DFT results

Q: What does PET-OMat-S (machine-learned potential) give for ordered MnS0.5Se0.5 in P3m1, no. 156 (remark: not the ground state)?
A: The bulk modulus is 51 GPa.

Q: What does DFT (PBE) give for SnSi5C6 in P3m1, no. 156?
A: The bulk modulus is 192 GPa.

Q: What does SevenNet-l3i5 (machine-learned potential) give for Mn2LiNaS4 in Pmm2, no. 25 (remark: not the ground state)?
A: The bulk modulus is 43 GPa.

Task: estimate the PET-MAD-S 1.6 (machine-learned potential) result for LiZnSb in F-43m.
Answer: bulk modulus 43 GPa

Q: What does PET-MAD-S 1.6 (machine-learned potential) give for Al2CS in R3m, no. 160?
A: The bulk modulus is 97 GPa.

Task: estimate the PET-OMat-S (machine-learned potential) result for Ga2ZnLi6 in C2/m, no. 12.
Answer: bulk modulus 26 GPa

Task: estimate the PET-OMat-S (machine-learned potential) result for BiAlNi2 in Pmn21, no. 31.
Answer: bulk modulus 108 GPa

Q: What does SevenNet-0 (machine-learned potential) give for Ti2NbN3 in C2/m?
A: The bulk modulus is 265 GPa.